Calculated properties

When 2-manganese tetraphosphide in P-1, no. 2 (-2% biaxial strain in the (010) plane) is calculated with DD-RSH-CAM (remark: doubtful: the k-points may have missed a band edge, or a crossing of bands), the computed bandgap is 1.88 eV. In experiments on unstrained MnP4 (monoclinic 8-layer (8L), C2/c), the band gap is 0.28 eV (single crystal, thermal gap, twice the resistivity activation energy, resistivity vs temperature).
We ran N12 on Ag2ZnO4 in I41/a, no. 88 (on the lattice of Ag2CdO4) and found that its computed smallest direct gap is 0.997 eV.
We ran r2SCAN on Hf5ZrGa3O3 in Cm and found that its enthalpy of formation is -1.44 eV/atom.
When Y2Cu3Zn in R-3m is calculated with r2SCAN, the ρ0λ along c is 11.46 10⁻¹⁶ Ω m².
When TiHf2 in Cmmm, no. 65 is calculated with r2SCAN, the enthalpy of formation is 0.16 eV/atom.
When Sc3ZnGa2 in P4/mmm, no. 123 is calculated with r2SCAN, the lattice parameter along the a axis is 3.317 Å, the c is 10.12 Å, the density is 5.069 g cm⁻³ and the mean distance to the closest neighbouring atom is 2.880 Å.
When ordered Cd0.25Zn0.75Se0.25Te0.5S0.25 in Pm, no. 6 is calculated with r2SCAN+SOC, the enthalpy of formation is -0.67 eV/atom.
We ran mBEEF on Zr6GaSb in Pm-3, no. 200 and found that its DOS within ~0.2 eV of EF is 1.247 states/eV per atom.